## bixbyite In2O3 [Ia-3], Zn on In's site, charge 0, spin 1/2, on the In site with 6 O at a mean 2.19 Å, about C2 symmetry, nucleus: In with 6 O at 2.17 to 2.22 Å, 4.69 Å from the atom with the most spin, mean of 2 alike
DD-PBE0 on HSE06 geometries results
remark: a lower, rearranged state exists; the isotropic part lacks core polarization
¹¹⁵In isotropic hyperfine constant: -10.4 MHz
axial component of the ¹¹⁵In hyperfine tensor, (A∥ − a_iso)/2: 0.24 MHz

## Ga grain-boundary diffusion in fcc Au along the Σ5 (310)[001] symmetric tilt boundary
RPBE results
remark: the same calculation in r2SCAN missed its lab check
Q = E_f + Em along [001] (E_f = 0 if no defect must form): 0.51 eV
Q = E_f + Em along [1-30] (E_f = 0 if no defect must form): 0.54 eV
change in diffusion activation energy from bulk to boundary (direction of lowest activation energy): -0.03 eV
lowest grain-boundary diffusion activation energy relative to bulk, including the segregation energy: -0.47 eV

## IGZO [P2/m], iridium at the gallium position (Ir_{Ga}), Ga and Zn ordered in rows, charge +3, spin 1/2, about Cs symmetry, nucleus: In with 6 O at 2.15 to 2.23 Å, 4.87 Å from the atom with the most spin
PBEsol on HSE06 geometries results
¹¹⁵In nuclear quadrupole coupling constant: 182 MHz
Voronoi spin population of the atom: 0.000 electrons

## Mo(NMe2)4 adsorbed on amorphous SiO2 with 4.1 Si-CH3 per nm², coverage 0.69 per nm², intact
r2SCAN+rVV10 results
remark: one small patch, and a learned potential made the glass
adsorbate net charge from Bader analysis: 0.01 e
E_vac(after adsorption) − E_vac(before adsorption): 0.02 eV

## Cs interstitial in a-Al2O3, EF halfway between the valence and conduction band edges
DD-PBE0 on r2SCAN geometries results
remark: not checked against measurements; a learned potential made the glass
equilibrium charge state: 1 e

## clean C54-TiSi2(001) surface, reaction Ru(EtCp)(NC4H4) → Ru(EtCp)* + NC4H4* (Ru(EtCp)(NC4H4) = (ethylcyclopentadienyl)(pyrrolyl)ruthenium), at a gas pressure of 10 Pa, in a 1.57 nm² simulation cell
transition-state theory on rev-vdW-DF2//r2SCAN+rVV10 results
remark: this method missed its lab check on sticking probabilities; a higher saddle may lie on the way; the adsorbed molecule has a nearly broken bond; the slab has a lower form
decadic logarithm of the rate coefficient in s⁻¹ for reaction out of the adsorbed state at 250 °C: 8.3

## the reaction Ir(EtCp)(cod)* → Ir(cod)* + (EtCp)* on Ir(111) precovered with 5.6 NH per nm², 1.61 nm² cell, cod: 1,5-cyclooctadiene
harmonic transition-state theory on r2SCAN+rVV10//rev-vdW-DF2 results
remark: the same calculation in rev-vdW-DF2 missed its lab check on clean surfaces' barriers; the layer has a lower arrangement that the search missed; the layer rearranges into a higher form than its reference, and a lower one may exist; the search may have missed a lower arrangement of the layer; the path may rise further; only an estimate, as no saddle converged; may be too fast, as any rise to the separated fragments isn't counted
base-10 logarithm of the forward reaction rate constant in s⁻¹ at 200 °C: -8.7
base-10 logarithm of the forward reaction rate constant in s⁻¹ at 300 °C: -5.0
base-10 logarithm of the forward reaction rate constant in s⁻¹ at 400 °C: -2.4
log10 of the reactive sticking coefficient at 300 °C, neglecting site blocking by the layer: -11.5

## reaction SiCl* → Cl* + Si* on Si-terminated tetragonal MoSi2(112) precovered with 4.8 Si per nm², A = 1.24 nm²
optB88-vdW//rev-vdW-DF2 results
remark: not checked against measurements; an adsorbed state may be short-lived
energy of reaction with all species adsorbed separately: -0.09 eV

## pentatitanium trisilicide [P63/mcm], vacancy-mediated migration of zinc, occupying the Ti lattice site, associated with a missing Ti atom
r2SCAN results
remark: not checked against measurements
solute–vacancy binding enthalpy at 0 K (positive when the pair is bound): 0.22 eV

## niobium trialuminide [I4/mmm], ruthenium at the aluminum position (Ru_{Al}), Al 2b site, D0_22 structure
LAK + defect scattering theory results
remark: not checked against measurements; only the initial slope, as a whole at.% may add far less
orientationally averaged specific residual resistivity (dilute limit): 221 μΩ cm per at.%

## HfO2 [Pca21], Ta on Hf's site, in its lowest form at each charge
r2SCAN results
remark: not checked against measurements
E(0/−) - E_VBM: 4.31 eV
linear pressure coefficient of ε(0/-1) − E_VBM: 20 meV/GPa
shift per unit pressure of the (0/-1) trap depth measured from the conduction band edge, EC − ET: -9 meV/GPa

## wurtzite gallium nitride [P63mc], cobalt at the gallium position (Co_{Ga}), charge 0, spin 2, about Cs symmetry, nucleus: Ga with 4 N at 1.94 to 1.96 Å, 3.16 Å from the atom with the most spin
r2SCAN on HSE06 geometries results
remark: the isotropic part lacks core polarization; in a test radical the isotropic part was over 25% off the all-electron value
⁶⁹Ga isotropic hyperfine coupling: 6.21 MHz
b(⁶⁹Ga) (axial hf term, A∥ = a + 2b): 1.59 MHz

## gas-phase dissociation Ta(O)Me → TaO + CH3
ωB97M-V//ωB97X-D3(BJ) results
remark: not checked against measurements; spin-contaminated
bond dissociation energy D_0: 2.60 eV

## isolated neutral Sr–I atom pair, lowest-lying state found, central collision (b = 0), energy in the centre-of-mass frame
scalar-relativistic PBE0 results
remark: not checked against measurements
minimum approach distance at an energy of 1000 eV: 0.702 Å
minimum approach distance at an energy of 3000 eV: 0.4939 Å

## ruthenium aluminide [Pm-3m], vanadium at the aluminum position
r2SCAN results
remark: not checked against measurements
formation energy above that of the most favorable V site, at the Ru-rich extreme where the formation energy of a native defect falls to zero: 0.00 eV
formation energy above that of the most favorable V site, at the Al-rich extreme where the formation energy of a native defect falls to zero: 0.00 eV
formation energy relative to the most stable V site, at the midpoint of the chemical potential range: 0.00 eV

## interfacial Mo in the Ru(0001)/β-Si3N4(0001) coincidence-lattice supercell, areal solute density 1/1.58 nm⁻², commensurate 25:3 surface cells, θ = 30°, ε(Si3N4) = 2.6%, 2.6%
RPBE results
remark: not checked against measurements; an idealized interface, with no sites tried inside the Si3N4
minimum segregation energy over all sites, relative to a substitutional site in bulk Ru (negative if bound): -0.47 eV

## oxidation of the Si-Si bond in the silicon cluster model Si(SiH3)2(OH)-SiH3 by aqueous H2O2/HF, 3 further explicit waters, etchant at 1 mol/L, its parts already together, an alternative to the lowest path found, multistep oxidation
r2SCAN-D4/SMD//B3LYP-D4 results
remark: this method missed its lab check
effective activation Gibbs energy at 25 °C (maximum rise above the lowest preceding minimum, reactants included): 67.0 kJ/mol

## Al2Sc [Fd-3m], aluminum monovacancy (V_{Al})
RPBE + defect scattering theory results
remark: not checked against measurements
dilute-limit defect resistivity per at.%: 24.6 μΩ cm per at.%

## one Na atom on a substrate-free 1H-MoS2 single layer with an isolated S vacancy in the upper atomic plane of S, transition state for permeation through the layer
r2SCAN+rVV10 results
structural deformation energy of the sheet: 6.13 eV

## the reaction Ru(EtCp)(dmpd)* → Ru(cyclo[C(CHCH3)CHCHCHCH])(dmpd)* + H* on Ru(0001) precovered with 1.3 dmpd per nm², 1.59 nm² cell, dmpd: 2,4-dimethylpentadienyl
harmonic transition-state theory on rev-vdW-DF2 results
remark: this method missed its lab check on clean surfaces' barriers; may be too fast, as any rise to the separated fragments isn't counted
base-10 logarithm of the forward reaction rate constant in s⁻¹ at 200 °C: 8.5
base-10 logarithm of the forward reaction rate constant in s⁻¹ at 300 °C: 9.3
base-10 logarithm of the forward reaction rate constant in s⁻¹ at 400 °C: 9.8

## Ge(SiH3)F2-H + HF (Ge-H cleavage in water, SiGe cluster model), 3 additional explicit water molecules, 1 M etchant, associative mechanism
ωB97M-V/SMD//B3LYP-D4 results
remark: this method missed its lab check
relative electronic energy of the pre-reactive complex (separated reactants set to zero): -29.1 kJ/mol
electronic energy of the first saddle point (Ge–F bond making with H transfer) relative to the separated-reactant asymptote: -26.8 kJ/mol
relative electronic energy of the adduct intermediate (separated reactants set to zero): -33.8 kJ/mol
electronic energy of the second transition state (Ge–H bond breaking with hydrogen transfer) with respect to the isolated reactants: 73.8 kJ/mol
electronic energy of the product complex relative to the isolated reactants: -42.6 kJ/mol

## germanium [Fd-3m], ordered alloy formed by replacing 1 out of every 16 Ge atoms with B, charge-neutral Ge15B cell with F-43m symmetry, under [111] uniaxial tensile stress, remaining stresses zero
r2SCAN results
lateral strain ε_lat normal to the plane containing the load axis and [1-10] at 14.4% longitudinal tensile strain: -1.6 %
lateral strain ε_lat normal to the plane containing the load axis and [1-10] at 15% longitudinal tensile strain: -1.6 %
lateral strain ε_lat normal to the plane containing the load axis and [1-10] at 15.6% longitudinal tensile strain: -1.6 %
lateral strain ε_lat normal to the plane containing the load axis and [1-10] at 16.2% longitudinal tensile strain: -1.5 %
lateral strain ε_lat normal to the plane containing the load axis and [1-10] at 17.5% longitudinal tensile strain: -1.6 %

## unsupported 8-cation-layer (001) slab cleaved from ferroelectric o-Hf0.5Zr0.5O2 (Pca21), P ∥ c, alt. Hf/Zr planes, F⁻ ads. on (+) face, O swapped for F on (−) face, 1 each per 26 Å²
r2SCAN+rVV10 results
remark: the same calculation in HSE06 missed its lab check; the k-mesh can miss a band edge
ionization energy from the bulk VBM at the positive polar surface: 6.80 eV
bulk-based ionization potential (IP) of the negative polar face: 7.57 eV

## bare copper(111), reaction Si2Cl6 → Si2Cl5* + Cl*, at a gas pressure of 10 Pa, in a 0.88 nm² simulation cell
transition-state theory on optB88-vdW//r2SCAN+rVV10 results
remark: r2SCAN+rVV10 missed its lab check on sticking probabilities; a lower, reacted state exists
decadic logarithm of the rate coefficient in s⁻¹ for reaction out of the adsorbed state at 250 °C: 5.1